{"compound": "SnY2MgN4", "space_group": "I-42m", "method": "DFT (PBEsol)", "mean electron effective mass [m_e]": 0.26}
{"compound": "HfSi5C6", "space_group": "R3", "method": "r2SCAN meta-GGA", "density [g/cm³]": 4.862, "mean distance to the nearest neighbour [Å]": 1.901, "lattice constant a [Å]": 5.530, "lattice constant c [Å]": 15.13, "mean distance from the Hf site to its 4 nearest neighbours [Å]": 2.147}
{"compound": "RbO2Cl", "space_group": "Cmcm", "method": "r²SCAN+D4", "static dielectric constant": 5.4}
{"compound": "monoclinic As2Se3", "space_group": "P2_1/c", "system": "[001] axis strained uniaxially by -3%", "method": "MACE-MPA-0+D3(BJ) (machine-learned potential)", "remark": "doubtful: it relaxed to a cell whose proportions differ from the given one's by over 8%; without LO-TO splitting", "highest zone-center phonon frequency [cm-1]": 254}
{"compound": "SnPd6Nb", "space_group": "P4/mmm", "method": "rMS-RPBEl", "remark": "doubtful: it includes the strain energy of another functional's geometry", "formation energy [eV/atom]": -0.50}
{"compound": "InRu3Sc2", "space_group": "Cmmm", "method": "rev-vdW-DF2", "volume [Å³/atom]": 16.3}
{"compound": "AlNaPH", "space_group": "P6_3mc", "system": "at 7.5 GPa", "method": "HSE06 hybrid DFT", "calculated smallest direct gap [eV]": 3.878}
{"compound": "PdP2O6", "space_group": "Pmna", "method": "MACE-MPA-0 (machine-learned potential)", "remark": "without LO-TO splitting", "highest zone-center phonon frequency [cm-1]": 1114}
{"compound": "YTiN2", "space_group": "R-3m", "method": "PET-MAD-S 1.6 (machine-learned potential)", "formation energy [eV/atom]": -1.88}
{"compound": "Ca4Po3Te", "space_group": "Pm-3m", "method": "DFT-LDA", "formation energy [eV/atom]": -1.53}
{"compound": "MoYN3", "space_group": "Ama2", "system": "biaxially strained by +1.5% in the (010) plane, cell otherwise fixed", "method": "DFT (PBEsol)", "remark": "doubtful", "static dielectric constant": 29.9}
{"compound": "InGaS2", "space_group": "I4/mcm", "method": "r²SCAN+rVV10", "calculated band gap [eV]": 0.00}
{"compound": "rock salt TiN", "space_group": "Fm-3m", "system": "under biaxial strain of +2% in the (111) plane", "method": "DFT (PBEsol)", "remark": "without LO-TO splitting", "highest zone-center phonon frequency [cm-1]": 513}
{"compound": "YCrF6", "space_group": "R-3", "system": "-4.5% biaxial strain in the (0001) plane", "method": "PBE0", "net magnetic moment [μB/atom]": 0.38}
{"compound": "PtRhNb6", "space_group": "Pm-3", "method": "vdW-DF-cx", "volume [Å³/atom]": 16.9}
{"compound": "CsRb2K3TeS2Se3", "space_group": "P1", "method": "HISS", "bulk modulus [GPa]": 15}